First-principles data

We ran r²SCAN on amorphous In31Sn27Ga23Zn19 oxide (remark: a learned potential made the glass) and found that its static dielectric constant is 15.3.
We ran r²SCAN on amorphous Ta79Sr21 oxide (remark: a learned potential made the glass) and found that its static dielectric constant is 17.0.
When amorphous Hf41Y38Al21 oxide is calculated with r²SCAN (remark: a learned potential made the glass), the static dielectric constant is 17.5.
We ran r²SCAN on amorphous Ge₁₇Si₄₄Te₃₉ (at.%) (remark: a learned potential made the glass) and found that its static dielectric constant is 15.9.
When amorphous Si₀.₉₄Zr₀.₀₆O₀.₃₃N₁.₁₁ is calculated with r²SCAN (remark: a learned potential made the glass), the static dielectric constant is 8.54.
We ran r²SCAN on amorphous Si₀.₅₇Al₀.₂₄Zr₀.₁₉O₀.₇₇N₀.₇₄ (remark: a learned potential made the glass) and found that its static dielectric constant is 10.4.
We ran r²SCAN on amorphous (Ta₂O₅)₀.₄₁₈(HfO₂)₀.₅₈₂ (remark: a learned potential made the glass) and found that its static dielectric constant is 17.9.
We ran r²SCAN on amorphous Si66Ba18Al16 oxynitride with 59% N (remark: a learned potential made the glass) and found that its static dielectric constant is 9.74.
We ran r²SCAN on amorphous Y55Zr30Nb15 oxide (remark: a learned potential made the glass) and found that its static dielectric constant is 20.9.
When amorphous Si₀.₆₆Al₀.₃₄O₁.₀₅N₀.₅₂ is calculated with r²SCAN (remark: a learned potential made the glass), the static dielectric constant is 6.90.
We ran r²SCAN on amorphous Sb₄₀Se₂₈S₃₂ (at.%) (remark: a learned potential made the glass) and found that its static dielectric constant is 24.6.
We ran r²SCAN on amorphous SnO₂-Ga₂O₃-In₂O₃ (molar ratio 88.9:5.6:5.6) (remark: a learned potential made the glass) and found that its static dielectric constant is 13.4.